Calculations on Rh5Ga4Ge (P4/mmm) with r2SCAN meta-GGA yield a CIELAB lightness of 75, a CIE a* of 1, a CIE b* of 0.00 and a metric chroma C*_ab of 1.
Calculations on monoclinic AuPtZn (P2/m, no. 10) with r2SCAN meta-GGA yield an imaginary part of the interband dielectric function at 0.5 eV of 45, an imaginary part of the interband dielectric function at 0.75 eV of 34, an imaginary part of the interband dielectric function at 1 eV of 24, an imaginary part of the interband dielectric function at 1.25 eV of 19, an imaginary part of the interband dielectric function at 1.5 eV of 18 and an imaginary part of the interband dielectric function at 2 eV of 16.